Calculated properties

[HSE] Pd3SSeTl2 in No. 160: volume = 21 Å³/atom
[r²SCAN] GaHNaSb in No. 186: density ρ = 4.086 g/cm3, avg. NN distance r_NN = 2.116 Å, unit-cell parameter a = 4.258 Å, lattice constant c = 11.15 Å, mean distance between the antimony site and the 3 closest atoms = 2.654 Å
[WC] blue gold (AuIn2), uniaxial [111] strain of -0.75%: density of states N(E) averaged over approximately E_F ± 0.2 eV = 0.347 states/eV per atom, Fermi velocity averaged over the Fermi surface = 11.47 10⁵ m/s
[r²SCAN] AlAsIn5P7 in No. 160, (0001) biaxial strain, ε = -1%: unit-cell parameter a = 4.150 Å, lattice constant c = 67.98 Å, density ρ = 4.387 g/cm3, avg. NN distance r_NN = 2.473 Å, minimum first-shell distance around As = 2.326 Å, d_max from As to its first coordination shell = 2.406 Å
[MS0] AuCa2ClO2 in No. 166, (0001) biaxial strain, ε = +1% (remark: doubtful): harmonic mean of the directional hole effective masses = 7.427 m_e
[HSE] NbRhV4 in No. 216: density of states N(E) averaged over approximately E_F ± 0.2 eV = 0.809 states/eV per atom
[r²SCAN] ordered Mo1.5W1.5Sn in No. 148: volume = 17 Å³/atom
[GGA-PBEsol] AlBiHRb in No. 160: bulk modulus B = 24 GPa
[SCAN] Cr2Ru in Fd-3m: density of states N(E) averaged over approximately E_F ± 0.2 eV = 0.730 states/eV per atom
[r²SCAN] Nb2O8TiW in No. 65: density of states N(E) averaged over approximately E_F ± 0.4 eV = 0.373 states/eV per atom, shear modulus (VRH average) = 110.5 GPa, Hill-averaged Young's modulus = 290.3 GPa, ν_VRH = 0.314, aggregate compressional wave velocity V_P = 7.815 km s⁻¹, polycrystalline transverse sound velocity = 4.070 km s⁻¹
[MACE-MPA-0 (machine-learned potential)] AsBa2GaPd6 in No. 166, uniaxial [0001] strain of -1%: volume = 23 Å³/atom
[GGA-PBEsol] In2Ir2MgNiTi3 in No. 38: ΔH_f = -0.4 eV/atom